First-principles data

cleavage of the Si–Si bond in the Si cluster model Si(SiH3)(OH)2-SiH3 by aqueous HF2⁻, with 4 extra explicit water molecules and 1 M etchant, via an associative route by LC-ωPBE-D3(BJ)/SMD//B3LYP-D4 (remark: this method missed its lab check; in ωB97M-V/SMD it lies below a neighboring minimum, so is no barrier from that side) => relative Gibbs energy of TS4 (3 H transfers, 25 °C, separated reactants taken as zero) 44.9 kJ mol⁻¹
Ge(001)-(2×1):Cl, reaction SiH2Cl2(g) + Cl* → H* + SiHCl3(g) (exchange with a surface group; the two bonds swap partners) at a surface Ge atom, A = 2.56 nm² per surface cell by ωB97M-V//r2SCAN+rVV10 with a CCSD(T) cluster correction (remark: not checked against measurements) => reactant adsorption energy (negative if bound) -0.28 eV, reaction energy after desorption of the gaseous product, relative to the separated reactants -0.36 eV, reaction energy ΔE, separated reactants → adsorbed products (before desorption) -0.62 eV, energy required to desorb the gaseous product 0.26 eV
3-atom nickel cluster adsorbed on the hydrogen-passivated 4H-SiC(0001) surface (one H per outermost Si), lowest-energy isomer located, incl. any surface reaction by rev-vdW-DF2 (remark: the same calculation in r2SCAN+rVV10 missed its lab check; it reacts with the surface, and a lower structure may well be missing; the program warned about an electronic state) => binding energy per atom relative to free atoms (positive = bound) 3.42 eV
bare Pd(111) surface, reaction SiH4 → SiH3* + H* (dissociative adsorption), A = 1.05 nm² per surface cell by r2SCAN+rVV10 (remark: r2SCAN+rVV10's magnetism here may be an artefact) => ΔE_ZPE of the product state, referenced to the separated reactants -0.08 eV
dangling bond on a Ge atom back-bonded to two Ge and one Si, near the interface between SiO2 and unstrained Si0.25Ge0.75(001), 0.5 Å into the Si0.25Ge0.75 from interface 2, total charge 0, reaction: Ge-H + HF → Ge-F + H2 by HISS + transition-state theory with a kT/h prefactor (remark: one path at one site in one model; not checked against measurements) => decadic logarithm of the forward rate constant in 1/s, corrected for zero-point energy, at 125 °C -8.8, decadic logarithm of the forward rate constant in 1/s, corrected for zero-point energy, at 400 °C 0.3
hydroxylated hexagonal La2O3(0001) (10.0 OH/nm²), N atom (in C8H24N4Ta; bonded to 2 C and Ta; accepting an H bond from O; one of 4 alike) of the adsorbed product of the step O-H* + Ta(NMe2)5 → O-Ta(NMe2)4* + HNMe2, surface concentration Γ = 0.83 nm⁻² by r2SCAN ΔSCF on r2SCAN+rVV10 geometries (remark: not checked against measurements; one of several forms of this termination; the surface is metastable, as it has a lower form; the product may have lower forms; a little less sure, as it converged slowly) => N 1s BE shift, ref. N bonded to 2 C and Ta in gaseous Ta(NMe2)5, averaged over 5 such atoms -1.63 eV, core-hole screening contribution to the nitrogen 1s shift relative to N bonded to 2 C and Ta in gaseous Ta(NMe2)5, mean of 5 such atoms -0.82 eV
C_O with added H near the a-SiO2/a-InGaZnO4 interface, at a depth of 6.7 Å in amorphous InGaZnO4 from interface 2 by hybrid DFT (HSE06) (remark: one site in one model) => integrated spin density in charge state +4 1 Bohr magnetons, highest Hirshfeld atomic spin density, on C, q = +4 0.35 Bohr magnetons
splitting of CH2CHCHN(CH2)CH2* into CH2NCH2* and CH2CHCH* on the silicon-terminated (111) face of NiSi2 already carrying 7.8 adsorbed oxygen atoms per square nanometer, in-plane cell area 1.15 nm² by optB88-vdW//rev-vdW-DF2 (remark: the same calculation in rev-vdW-DF2 missed its lab check on clean surfaces' barriers; the surface itself rearranges; the layer rearranges into a lower form than its reference; an adsorbed state may be short-lived; the layer has a lower arrangement that the search missed; counts from the reactant's rearranged layer; the search may have missed a lower arrangement of the layer; may include a further rebuilding of the surface) => barrier height from the adsorbed reactant to the transition state 1.57 eV
amorphous indium-zinc oxide (1:3 In:Zn), O atom (bonded to 2 In and 2 Zn; 3.82 Å from the defect) at an O vacancy (charge +2; the missing O was bonded to 1 In and 3 Zn; nearest metals Zn at 2.3 Å, In at 2.3 Å, Zn at 2.6 Å, Zn at 2.7 Å and Zn at 2.7 Å) by LAK on r2SCAN geometries (remark: such values missed their lab check; a learned potential made the glass; the sign means little, as η is near 1) => ¹⁷O quadrupole coupling C_Q (eQV_zz/h) -1.16 MHz
IrAl3 (P63/mmc), Na3As-type structure, in tension along [0001], other stresses relaxed by RPBE => σ_true at 1% tensile strain 2.97 GPa, σ_true at 2.5% tensile strain 7.02 GPa, σ_true at 5% tensile strain 12.6 GPa, σ_true at 7.5% tensile strain 17.0 GPa, σ_true at 10% tensile strain 20.2 GPa, σ_true at 12.5% tensile strain 22.0 GPa
loss of one H atom from adsorbed (CH3)2NNH2 to the Ir(111) surface, leaving CH3N(CH2)NH2* and H*, at a PF3 precoverage of 2.9 per nm², in-plane cell area 1.03 nm² by rev-vdW-DF2 => length of the breaking C-H bond in the transition state 1.43 angstrom, magnitude of the TS imaginary frequency with the slab atoms held fixed 817 cm-1, q_Bader(ads) at the TS 0.33 e, ZPE correction to the forward barrier -0.14 eV
Q³ α-cristobalite SiO2(101) surface (4.9 SiOH nm⁻²), band of the rock of CH3 bonded to C (the higher in wavenumber of 2 such; 2 modes per cell) at the reacting site after the step O-H* + Hf(MeCp)2Me(OMe) → O-Hf(MeCp)2Me* + MeOH, in-plane cell area of 1.6 nm² by r2SCAN+rVV10 (remark: not checked against measurements; the product may have lower forms) => infrared band strength per cell for out-of-plane polarisation 49 km/mol
ZnO(10-10) (wurtzite, clean surface), surface Zn atom (bonded to 3 O, and to Cl of the adsorbate; 0.1 Å below the adsorbate-free surface's top heavy atom) beside the adsorbed product of the step TiCl3* → TiCl2* + Cl* (earlier: TiCl4 dissociates at its bond to Cl), surface concentration Γ = 0.75 nm⁻² by PBEsol ΔSCF on r2SCAN+rVV10 geometries (remark: its lab check passed, but had no case like this; the product may have lower forms) => binding energy offset of the zinc 2p3/2 photoemission peak from the substrate's own peak 0.91 eV
MeOH adsorbed on bare amorphous Al2O3, molecular adsorption, coverage 0.90 nm⁻² by r2SCAN+rVV10 (remark: not checked against measurements; one small patch, and a learned potential made the glass; at best metastable, as a reacted form is lower in r2SCAN+rVV10) => binding energy to the surface (negative if bound) -1.51 eV
EtSH adsorbed on bare Ni(100), coverage 1.04 per nm², reacted: split into C2H5S (on Ni) and H (on Ni), 1 S-H bond opened by rev-vdW-DF2 (remark: the same calculation in r2SCAN+rVV10 missed its lab check; other products may be lower) => reactive adsorption energy from the gas (negative if exothermic) -3.20 eV
amorphous In-Ga-Zn oxide (In:Ga:Zn = 1:4:1), In atom (bonded to 5 O at 2.00 to 2.39 Å), defect-free, quenched sample 3 by r2SCAN with semicore states (remark: such values missed their lab check, which had only other elements; a learned potential made the glass) => quadrupole coupling constant C_Q of ¹¹⁵In -296 MHz
amorphous In-Ga-Zn oxide (In:Ga:Zn = 1:2:1), O atom (bonded to 2 Ga and 1 Zn; 2.98 Å from the defect) at an O vacancy (charge 0; the missing O was bonded to 2 In and 1 Ga; nearest metals Zn at 1.5 Å, Ga at 1.8 Å, In at 2.2 Å, In at 2.4 Å and In at 3.7 Å) by DFT (r2SCAN) (remark: such values missed their lab check; a learned potential made the glass) => ¹⁷O quadrupole coupling C_Q (eQV_zz/h) -5.21 MHz, quadrupole asymmetry parameter η 0.65
gaseous ZrCl(OH), name: chloro(hydroxo)zirconium by binary-encounter-Bethe (BEB) theory on G0W0 levels//ωB97X-D3(BJ) (remark: not checked against measurements; a ground state's spin is unsure) => total ionization cross section at an incident electron energy of 8 eV 0.293 Å², total ionization cross section at an incident electron energy of 10 eV 0.962 Å², total ionization cross section at an incident electron energy of 12 eV 1.64 Å², total ionization cross section at an incident electron energy of 15 eV 3.48 Å², total ionization cross section at an incident electron energy of 20 eV 6.00 Å², total ionization cross section at an incident electron energy of 30 eV 8.95 Å²
HfZrO4 (Pc), C on O's site next to Si on Hf's site, polar orthorhombic phase, Hf and Zr in alternate (001) planes, charge +1, spin 1/2, on the O site with 2 Hf and 1 Zr at a mean 2.11 Å, about C1 symmetry, nucleus: Zr with 7 O at 2.02 to 2.87 Å and 1 C at 2.45 Å, 2.45 Å from the atom with the most spin by DD-PBE0 on HSE06 geometries (remark: the isotropic part is numerically unsure by about 3 MHz; the isotropic part lacks core polarization) => ⁹¹Zr Fermi contact term A_iso 14.1 MHz
the aqueous cleavage of the Si-Cl bond of Si(SiH3)3-Cl (a cluster model of silicon after a halogen's etch) by acid hydrolysis with H3O⁺, 1 further explicit water, etchant at 1 mol/L, direct path with no adduct by LC-ωPBE-D3(BJ)/SMD//B3LYP-D4 (remark: this method missed its lab check; the change with temperature is unreliable; rough, as its top isn't a saddle; with so few waters the barrier may be far off) => log10 of the Eyring rate constant per bond (s⁻¹) at 80 °C and 1 M etchant -6.0, log10 of the Eyring rate constant per bond (s⁻¹) at 160 °C and 1 M etchant -3.9
tungsten(VI) oxide (P2_1/c), Pd_W by hybrid DFT (HSE06) (remark: a further charge may be stable) => lower limit of the stable charge states -3 e
diamond (carbon), nearest-neighbor Al_C–V_C pair, M_tot = 1 μ_B at q = 0, M_tot = 2 μ_B at q = -1 by HISS (remark: such barriers missed their lab check, and real ones can be far lower) => Marcus activation energy for hole capture by the defect in charge state -1 1.13 eV
homogeneous gas-phase protolytic reaction between Zn(C2H5)(NH2) and NH3 producing Zn(NH2)2 and C2H6 by ωB97M-V//ωB97X-D3(BJ) => enthalpy of reaction at 298 K -41.0 kJ mol⁻¹, ΔG of reaction at 100 °C and 1 bar -36.7 kJ mol⁻¹, ΔG of reaction at 200 °C and 1 bar -36.1 kJ mol⁻¹, ΔG of reaction at 300 °C and 1 bar -35.6 kJ mol⁻¹, ΔG of reaction at 400 °C and 1 bar -35.2 kJ mol⁻¹
the reaction Ti(N(CH3)2)2Cl2* → Ti(N(CH3)2)Cl2* + N(CH3)2* on Al-terminated Al3Ti(110) precovered with 17.9 Ti per nm², 1.4 nm² cell by RPBE//rev-vdW-DF2 (remark: the surface itself rearranges; the program warned about an electronic state) => transition-state destabilisation relative to the clean surface, both energies referenced to the gas (positive = less stable) -3.40 eV
TiO2:Zn,F (rutile, 1 Zn_Ti + 2 F_O in 16 f.u.), most stable configuration found, fully relaxed, C2/m symmetry, ideal rutile axes, a ≤ b by DFT (LDA) (remark: not checked against measurements) => cell parameter a 4.563 angstrom, b 4.563 angstrom, cell parameter along the c axis 2.926 angstrom, volume per formula unit 30.45 Å^3, maximum absolute deviation of the lattice angles α, β, γ from 90° 0.6 deg
Cl loss from SiCl2F* to give SiClF* and Cl* on the Si-terminated (210) facet of HfSi (axis convention b < c < a) by harmonic transition-state theory on r2SCAN+rVV10//rev-vdW-DF2 (remark: the same calculation in rev-vdW-DF2 missed its lab check on barriers) => base-10 logarithm of the forward reaction rate constant in s⁻¹ at 200 °C 11.5, base-10 logarithm of the forward reaction rate constant in s⁻¹ at 300 °C 11.7, base-10 logarithm of the forward reaction rate constant in s⁻¹ at 400 °C 11.9, log10 of the reverse rate coefficient in s⁻¹ per surface site at 300 °C, for unit coverages of the reacting species 10.3
reaction Ru(acac)2(CO)2* → Ru(CH3C(O)CHC(CH2)O)(acac)(CO)2* + H* on Ru(10-15) precovered with 1.2 acac per nm², 1.69 nm² cell, acac: acetylacetonate by rev-vdW-DF2 => length of the breaking C-H bond in the transition state 1.41 angstrom, magnitude of the TS imaginary frequency with the slab atoms held fixed 813 cm-1, q_Bader(ads) at the TS -1.55 e, ZPE correction to the forward barrier -0.13 eV
HCl-dosed β-Si3N4(0001) (5.3 nm⁻² HCl on 6.0 nm⁻² NH2 and 6.0 nm⁻² NH), one impact of a neutral 50 eV Ar atom, θ = 0°, aim point 0.1 Å from the topmost Si atom, impact parameters 1.22 Å to H at 4.1 Å above the top and 0.33 Å to H at 3.1 Å above the top, T = 0 K, at peak force on the projectile by r2SCAN molecular dynamics (remark: the total energy wasn't well conserved; one trajectory, not a mean) => kinetic energy E_kin of the bombarding particle 34.93 eV
wurtzite AlN with Zn on 25% of the cation sites and Sn on 25% of the cation sites, stress-free, one quasi-random Al24Zn12Sn12N48 cell, uniform polarization reversal through the layered hexagonal structure by r2SCAN+rVV10 (remark: not checked against measurements) => polarization switching barrier 293.7 meV per formula unit, ΔE(reversed − initial), same dopant site occupancy -3.6 meV per formula unit, ferroelectric polarization Ps along c, half of the total reversal 2P_s 126.9 μC/cm2
amorphous indium-gallium oxide (2:1 In:Ga), 14 O atoms (those within 4 Å of the defect) at an O vacancy holding one H (charge -1; as H on metal; the missing O was bonded to 2 In and 2 Ga; nearest metals In at 1.9 Å, Ga at 1.9 Å, Ga at 2.1 Å, In at 2.6 Å and Ga at 3.5 Å) by DFT (r2SCAN) (remark: not checked against measurements; a learned potential made the glass; metals trap two of the electrons, and in HSE06 such forms are almost never as stable as charge +1; without the cell's charged background, about 0.2 eV higher per unit of positive charge) => average initial-state O 1s BE shift vs. the same atoms in the defect-free cell -0.21 eV
amorphous Ga-Zn oxide (Ga:Zn = 1:2), O atom (bonded to 1 Ga and 3 Zn at 1.92 to 2.07 Å), defect-free, quenched sample 6 by r2SCAN with semicore states (remark: such values missed their lab check; a learned potential made the glass) => ¹⁷O quadrupole coupling C_Q (eQV_zz/h) -2.16 MHz
amorphous phase of In-Ga-Zn-O with 2:3:1 cation stoichiometry, In atom (bonded to 6 O at 2.14 to 2.23 Å), non-defective cell, melt-quench realization 6 by r2SCAN with semicore states (remark: such values missed their lab check, which had only other elements; a learned potential made the glass) => quadrupole coupling constant C_Q of ¹¹⁵In -166 MHz